Computed values

Calculations on D03 Ta3W (face: (1 1 0)) with r²SCAN yield a (110) surface energy (lowest-energy termination) of 2.62 J/m² and a (110) work function for the energetically most favorable termination of 4.88 eV.

With r²SCAN, we obtain for Sc4Ru3Ga in R-3m (face: (1 1 0)) a (110) surface energy (lowest-energy termination) of 1.51 J/m² and a (110) work function for the energetically most favorable termination of 4.00 eV.

With r²SCAN+rVV10, we obtain for Li2AuGe in F-43m (face: (1 1 0)) a (110) surface energy (lowest-energy termination) of 0.91 J/m² and a (110) work function for the energetically most favorable termination of 3.96 eV.